Within PET-OMAD-S (machine-learned potential), Bi3InSeTe5 (Cm) is found to have a volume of 31.6 Å³ per atom. Within rigid-ion Morse (force field), Zr2TiSiO8 (I-4m2, No. 119) is found to have a volume of 11.6 Å³ per atom. FeCo2Te4 (C2/m) (at 10 GPa) was studied in PBE, where its longest distance from Te to its first shell of neighbours equals 2.591 Å and its change in volume equals -9.517 %. HfWV2O8 (Cmmm, No. 65) (AFM, alternating (010) planes) was studied in PBE, where its net moment equals 0.00 μB per atom.